DFT results

At the transition-state theory on rev-vdW-DF2//r2SCAN+rVV10 level, the reaction H* + H* → H2(g) (recombinative desorption) at the two atoms of one dimer (Si-H and Ge-H) on hydrogen-passivated silicon (001) surface with 2×1 periodicity (2.36 nm² cell) (remark: r2SCAN+rVV10 missed its lab check on barriers; a higher saddle may lie on the way; other bonds change too; the surface rearranged as it relaxed) shows a log k (base 10, s⁻¹), 400 °C of -1.6, a log k (base 10, s⁻¹), 600 °C of 1.9, a log k (base 10, s⁻¹), 800 °C of 4.1 and a log k (base 10, s⁻¹), 1000 °C of 5.6.

At the transition-state theory on HSE06-D3(BJ)//r2SCAN+rVV10 with a CCSD(T) cluster correction level, the etch step (*O)3Si(OH) + HF(g) + NH3(g) → (*O)2SiF(OH) + *OH + NH3(g) (HF breaking the Si-O back bond, with NH3 as the proton's relay) on α-quartz SiO2(10-10) with 7.6 vicinal silanols per nm² (1.31 nm² cell) (remark: r2SCAN+rVV10 missed its lab check on barriers; the products lie above the transition state) shows a log10(k/s⁻¹) for barrier crossing from the adsorbed state at 25 °C of -13.7, a log10(k/s⁻¹) for barrier crossing from the adsorbed state at 250 °C of -2.7 and a log10(k/s⁻¹) for barrier crossing from the adsorbed state at 600 °C of 3.2.

According to transition-state theory on rev-vdW-DF2//r2SCAN+rVV10, the reaction AsHC(CH3)3* → AsH* + H* + CH2C(CH3)2(g) (β-hydride elimination; the group's β H atom goes to a surface Si atom that is two bonds from its site) at the two atoms of one dimer (Si-AsHC(CH3)3 and Si-H) on otherwise clean Si(001)-2×1 (2.36 nm² cell) (remark: not checked against measurements; a bare dimer is flat rather than buckled in some state) has a log k (base 10, s⁻¹), 400 °C of 2.1, a log k (base 10, s⁻¹), 600 °C of 4.6, a log k (base 10, s⁻¹), 800 °C of 6.2 and a log k (base 10, s⁻¹), 1000 °C of 7.4.

At the transition-state theory on HSE06-D3(BJ)//r2SCAN+rVV10 with a CCSD(T) cluster correction level, the etch step (*N)2(*NH)Ge(NH2) + HF(g) + H2O(g) → (*N)2(*NH)GeF + H2O(g) + NH3(g) (HF replacing NH2, with H2O as the proton's relay; Ge in place of the reacting Si atom) on β-Si3N4(0001) with 6.0 NH2 and 6.0 NH per nm² (1.50 nm² cell) (remark: r2SCAN+rVV10 missed its lab check on barriers) shows a log10(k/s⁻¹) for barrier crossing from the adsorbed state at 25 °C of -4.3, a log10(k/s⁻¹) for barrier crossing from the adsorbed state at 250 °C of 2.7 and a log10(k/s⁻¹) for barrier crossing from the adsorbed state at 600 °C of 6.5.

According to transition-state theory on RPBE//r2SCAN+rVV10, the reaction Al (second layer) + Si (top layer) → Al (top layer) + Si (second layer) (direct exchange between the top two layers; the two bonded atoms swap places directly, with no adatom or vacancy to help) on clean silicon (001) surface with a 2×1 reconstruction (2.36 nm² cell) (remark: not checked against measurements) has a log k (base 10, s⁻¹), 400 °C of 4.5, a log k (base 10, s⁻¹), 600 °C of 6.6, a log k (base 10, s⁻¹), 800 °C of 7.9 and a log k (base 10, s⁻¹), 1000 °C of 8.9.

According to transition-state theory on HSE06-D3(BJ)//r2SCAN+rVV10, the reaction Cl* + H* → HCl(g) (recombinative desorption) with one atom from each of two neighbouring top atoms that aren't dimerised (GeH-Cl and GeH-H) on otherwise H-covered Ge(001)-(2×1) with an in-plane strain of +1.5% (2.64 nm² cell) (remark: r2SCAN+rVV10 missed its lab check on barriers; a lower path may exist) has a log k (base 10, s⁻¹), 300 °C of -3.8, a log k (base 10, s⁻¹), 400 °C of -1.2 and a log k (base 10, s⁻¹), 500 °C of 0.6.

According to transition-state theory on r2SCAN+rVV10, the reaction NH2* → NH* + H* (decomposition of an adsorbed fragment; the group's H moves to a surface Si atom that is two bonds from its site) at two neighbouring atoms of a step's edge (Si-NH2 and bare Si) on otherwise hydrogen-terminated 4H-SiC(000-1) surface with steps one bilayer high (2.62 nm² cell) (remark: this method missed its lab check on barriers) has a log k (base 10, s⁻¹), 1100 °C of 6.8, a log k (base 10, s⁻¹), 1350 °C of 7.8 and a log k (base 10, s⁻¹), 1600 °C of 8.5.

According to transition-state theory on rev-vdW-DF2//r2SCAN+rVV10, the reaction Sc (adatom) + In (top layer) → Sc (top layer) + In (adatom) (an adatom's exchange into the top layer) on clean (10-10) face of InN (1.61 nm² cell) (remark: not checked against measurements) has a log k (base 10, s⁻¹), 400 °C of 11.0, a log k (base 10, s⁻¹), 550 °C of 11.3 and a log k (base 10, s⁻¹), 700 °C of 11.6.

According to transition-state theory on r2SCAN+rVV10, the reaction H* + H* → H2(g) (recombinative desorption) at neighbouring atoms of two dimers in one row (Si-H and Si-H) on otherwise adsorbate-free Si₀.₂₅Ge₀.₇₅(001) 2×1 surface, epitaxially strained to Si (−3.0%) (2.36 nm² cell) (remark: this method missed its lab check on barriers; a state with two lone dangling bonds may have a lower, spin-polarized form; one random arrangement of the alloy) has a log k (base 10, s⁻¹), 300 °C of -3.5, a log k (base 10, s⁻¹), 400 °C of -1.0 and a log k (base 10, s⁻¹), 500 °C of 0.9.

According to transition-state theory on RPBE//r2SCAN+rVV10, the reaction CH3* + H* → CH2* + H2(g) (elimination from an adsorbed fragment; the group's H leaves with the other site's H) at two neighbouring top atoms (Ga-CH3 and Ga-H) on otherwise H-covered GaN(0001) (H on three top atoms in four, 1.05 nm² cell) (remark: not checked against measurements) has a log k (base 10, s⁻¹), 700 °C of -0.3, a log k (base 10, s⁻¹), 900 °C of 1.8 and a log k (base 10, s⁻¹), 1100 °C of 3.2.

According to transition-state theory on RPBE//r2SCAN+rVV10, the reaction H* + H* → H2(g) (recombinative desorption) at the two atoms of one dimer (Si-H and Si-H) on H-covered, 2×1-reconstructed Si₀.₇₅Ge₀.₂₅(001) surface (2.41 nm² cell) (remark: r2SCAN+rVV10 missed its lab check on barriers; one random arrangement of the alloy) has a log k (base 10, s⁻¹), 400 °C of -4.9, a log k (base 10, s⁻¹), 600 °C of -0.7, a log k (base 10, s⁻¹), 800 °C of 1.9 and a log k (base 10, s⁻¹), 1000 °C of 3.8.

At the transition-state theory on ωB97M-V//r2SCAN+rVV10 level, the etch step *HfCl2 + *O + HF(g) + H2O(g) → *HfCl2-F + *O-H + H2O(g) (HF splitting its H-F bond over HfCl2 and O, with H2O as the proton's relay) on chlorinated m-HfO₂(-111) with 2.3 terminal and 6.9 bridging Cl per nm² (at a site where one Hf atom starts bonded to O at 1.98, O at 2.03, O at 2.06, O at 2.17, O at 2.31, Cl at 2.42, Cl at 2.73 Å, 1.31 nm² cell) (remark: not checked against measurements; a barrierless path may exist; a higher saddle may lie on the way; includes the strain of a crowded layer; the products lie above the transition state) shows a log10(k/s⁻¹) from the adsorbed state at 25 °C of -8.9, a log10(k/s⁻¹) from the adsorbed state at 250 °C of -0.7 and a log10(k/s⁻¹) from the adsorbed state at 600 °C of 3.6.